DFT results

We ran rev-vdW-DF2 on the reaction Rh(cod)(Cp)* + H* → Rh(cod)* + CpH* on Rh(111) (cod: 1,5-cyclooctadiene) (remark: this method puts whole depositions too far uphill) and found that its ΔE_rxn (species adsorbed separately) is -1.42 eV.
We ran RPBE//rev-vdW-DF2 on the decomposition of adsorbed C2H5 to adsorbed C2H4 and adsorbed H on aluminum-terminated RuAl(100) with 9.3 preadsorbed aluminum atoms per square nanometer (A = 1.07 nm²) (remark: not checked against measurements) and found that its ΔE_rxn (species adsorbed separately) is 0.71 eV.
We ran r2SCAN+rVV10//rev-vdW-DF2 on the reaction SiCH3* → CH3* + Si* on Si-terminated NbSi2(10-12) (remark: not checked against measurements) and found that its ΔE_rxn (species adsorbed separately) is 0.21 eV.
We ran rev-vdW-DF2//r2SCAN+rVV10 on the reaction [C3H4F3S]* + MoO2Cl2 → Cl* + [C3H4F3S]MoO2Cl at a full inhibitor layer of CF3C2H4SH (bound by CF3C2H4SH + NH2* → C3H4SF3* + NH3; 3.4 per nm²), less one molecule per cell, on amorphous Si3N4 with 4.3 NH2 and 4.3 NH per nm² (1.16 nm² cell) (remark: not checked against measurements; its edge-sharing tetrahedra may be unusually reactive; one patch of a glass that a learned potential made; the reference layer relaxed to a lower form; the slab has a lower form) and found that its overall reaction energy, separated reactants to separated products is 0.33 eV.
We ran rev-vdW-DF2 on the TiSi2(131) surface step CH3CHCH(ad) → CH2CHCH(ad) + H(ad) (Strukturbericht C54, Si/Ti-terminated, cell edges a < b < c) (remark: not checked against measurements) and found that its ΔE_rxn (species adsorbed separately) is 0.10 eV.
When the reaction HfCp2Cl2 → Hf(C5H5)2Cl* + Cl* (HfCp2Cl2 = dichlorobis(cyclopentadienyl)hafnium) on a-WO3 surface (4.1 OH nm⁻²) representing the native oxide of tungsten (supercell area of 1.46 nm²) is calculated with optB88-vdW//r2SCAN+rVV10 (remark: not checked against measurements; one patch of a glass that a learned potential made), the adsorbed-product state energy with respect to the isolated reactants is -1.12 eV.
We ran rev-vdW-DF2 on the reaction CNH* → NH* + C* on Mo/Si-terminated tetragonal MoSi2(110) (remark: not checked against measurements) and found that its ΔE_rxn (species adsorbed separately) is -1.08 eV.
We ran r2SCAN+rVV10 on the etch step F2(g) → F (on a further Si) + F (on the site's own Sn and its neighbour Si), with the surface's Sn-Si parted (the first reaction of F2 near the Sn-Si back bond of (*Si)2(*SiH)SnH; Sn in place of the reacting Si atom) on Si(100)(2×1) with two H atoms per dimer (one on each Si) (in-plane cell area of 1.18 nm²) (remark: not checked against measurements) and found that its E_rxn (product minus isolated reactants) is -6.13 eV.
When the reaction Ru(dmbd)(CO)* → Ru(dmbd)* + CO* on Ru(10-15) (dmbd: 2,3-dimethylbutadiene) is calculated with r2SCAN+rVV10//rev-vdW-DF2 (remark: this method puts whole depositions too far uphill), the ΔE_rxn (species adsorbed separately) is -0.17 eV.
When the reaction cyclo[CCHCH(O)CHCH]* → cyclo[CCCH(O)CHCH]* + H* on Mo(321) is calculated with rev-vdW-DF2 (remark: not checked against measurements), the ΔE_rxn (species adsorbed separately) is -0.80 eV.
We ran r2SCAN+rVV10//rev-vdW-DF2 on dissociation of adsorbed SiH3I into SiH3* and I* on Si-terminated Mo3Si(110) (remark: not checked against measurements) and found that its ΔE_rxn (species adsorbed separately) is -0.24 eV.
When dissociation of adsorbed C2H5 into CH3CH* and H* on Si-terminated CoSi2(111) is calculated with RPBE//rev-vdW-DF2 (remark: not checked against measurements), the ΔE_rxn (species adsorbed separately) is 0.40 eV.
When the reaction (Cp)* → cyclo[CCHCHCHCH]* + H* on Ir(111) is calculated with RPBE//rev-vdW-DF2 (remark: not checked against measurements), the ΔE_rxn (species adsorbed separately) is 0.68 eV.
We ran rev-vdW-DF2//r2SCAN+rVV10 on the reaction F* + H* → HF(g) (recombinative desorption) at two bonded surface atoms (Si-F and Ge-H) on otherwise H-covered Si(110) (1.25 nm² cell) (remark: not checked against measurements) and found that its ΔE_rxn (to separated products) is 2.54 eV, its reaction energy (to the adsorbed products, before desorption) is 2.33 eV and its E_des of the gas-phase product is 0.21 eV.
We ran RPBE//r2SCAN+rVV10 on the reaction P (second layer) + Si (top layer) → P (top layer) + Si (second layer) (direct exchange between the top two layers; the two bonded atoms swap places directly, with no adatom or vacancy to help) on clean Si(001)-2×1 with +1.5% in-plane biaxial strain (surface supercell of 2.44 nm²) (remark: not checked against measurements; a bare dimer is flat rather than buckled in some state; on this stretched face a flat dimer may be lower) and found that its reaction energy ΔE is -0.60 eV.
When the etch step *Zn + *SH + HBr(g) → *Zn-Br + H2S(g) (HBr turning SH into H2S) on zinc-blende ZnS(110), with one H2S for each top Zn, a third of them split into SH and H (cell area 1.22 nm²) is calculated with ωB97M-V//r2SCAN+rVV10 (remark: not checked against measurements; the product is barely a minimum; the reference surface relaxed to a lower form), the energy of the adsorbed product state with respect to the separated reactants is -0.08 eV.